PBEsol gives Zn$_{3}$Ba$_{2}$As$_{2}$O$_{2}$ in I4/mmm, #139 (+3% biaxial strain in the (100) plane, other dimensions held) a mean nearest-neighbour distance of 2.443 Å, a minimum distance from O to its nearest neighbors of 2.075 Å and a longest O bond length in the first coordination shell of 2.137 Å. PET-MAD-S 1.6 (machine-learned potential) gives SnGe6Si in P3m1 an atomic volume of 24.1 A^3/atom.